Crystal  Space group  Case  Theory  Remark  Result
LiLa2CoO6  P2_1/c, No. 14  -  r2SCAN meta-GGA  -  volume 11.1 Å³ per atom
CdPdSn2O6  Cmmm, No. 65  gap: HSE06, wavelength: 589, thickness: 500  an independent-particle absorption spectrum (r2SCAN+rVV10, shifted to HSE06's gap)  -  calculated height of the onset of absorption above the band gap 1.87 eV; refractive index at 589 nm 2.20; birefringence at 589 nm 0.070
TaCoNi2  Cmcm, No. 63  -  r2SCAN meta-GGA  -  largest atomic moment 1.04 μB; magnetisation 0.00 T; size of the spin polarisation at Fermi level 0.00 %; lead of parallel spins over the best other order -31 meV per magnetic atom
(110) YRhTe surface  F-43m, No. 216  -  the study of a molecule's splitting in DFT (r2SCAN, on a path from the gas that only a learned potential relaxed)  on (110)  barrier to splitting gaseous H2 in r2SCAN 0 eV
TiAl12  R-3, No. 148  -  r2SCAN meta-GGA  -  net magnetic moment 0.00 μB per atom
SrCaCu4  Imm2  (121) surface  r2SCAN meta-GGA  -  surface energy 0.77 J/m²
ZrTc4Ge2  R-3m  -  r2SCAN meta-GGA  -  volume 16.0 Å³ per atom
ZnCr2O4  Fd-3m  (100) surface  RPBE  -  adsorption energy of whole CO2 in RPBE -0.09 eV
Ni2CuAl  P4/mmm, No. 123  -  r2SCAN meta-GGA  -  density 7.70 g/cm³; energy above competing phases -1 meV/atom; cohesive energy 4.59 eV/atom; states at Fermi level 0.23 per eV per atom
GdRu15RhGe15  R3, No. 146  -  r2SCAN meta-GGA  -  calculated band gap 0.00 eV
MgVO2  I4_1/amd, No. 141  -  r2SCAN+U  -  largest atomic moment 2.19 μB; magnetisation 0.00 T; lead of parallel spins over the best other order -227.5 meV per magnetic atom
Ta3SiTe6  Pnma, No. 62  -  r2SCAN+rVV10  -  calculated band gap 0.00 eV
CaPd9Hg2  R-3m, No. 166  -  r2SCAN meta-GGA  -  volume 17.6 Å³ per atom
ZrSn2N4  Imma, No. 74  -  r2SCAN+rVV10  -  calculated band gap 0.86 eV
(001) LiRhAl2 surface  Cmcm, No. 63  -  r2SCAN meta-GGA  -  work function 3.66 eV
Mn2Pd  Immm, No. 71  -  r2SCAN meta-GGA  -  calculated band gap 0.00 eV